DFT results

At the DFT-HSE06 level, Hg<sub>2</sub>MgS<sub>3</sub> in Cmc2<sub>1</sub>, no. 36 shows an electronic dielectric constant of 5.78, a refractive index of 2.40, a birefringence magnitude of 0.029, a sub-bandgap reflectance of 0.170 and an electronic dipole polarizability of 21.6 Å³ per formula unit.
At the HSE06 with spin–orbit coupling level, holes in Ag<sub>2</sub>BaS<sub>2</sub>Se<sub>2</sub>Sn in C2, no. 5 shows a thermopower at room temperature for a doping level of 1e+18 cm⁻³ of 383 uV/K, a thermopower at room temperature for a doping level of 1e+19 cm⁻³ of 195 uV/K and a thermopower at room temperature for a doping level of 1e+20 cm⁻³ of 60 uV/K.